{"compound": "Cu(111) (clean surface)", "system": "surface Cu atom (bonded to 9 Cu, and to Si of the adsorbate; level with the adsorbate-free surface's top heavy atom; Cu-Cu 2.48 to 2.55 Å, Cu-adsorbate Si 2.26 Å) beside reacted Si(nPr)Cl3 (split into C3H7Cl2Si (on Cu) and Cl (on Cu)), adsorbed at a surface density of 1.14 × 10¹⁴ per cm²", "method": "r2SCAN ΔSCF on r2SCAN+rVV10 geometries", "remark": "its lab check passed, but had no case like this; other products may be lower", "core-level Cu 2p3/2 binding energy (from the Fermi level, calibrated to one measured line) [eV]": 933.23, "core-level Cu 2p3/2 binding-energy shift (relative to the substrate's own line) [eV]": 0.42, "initial-state part of the Cu 2p3/2 shift (relative to the substrate's own line) [eV]": 0.61, "final-state (screening) part of the Cu 2p3/2 shift (relative to the substrate's own line) [eV]": -0.19}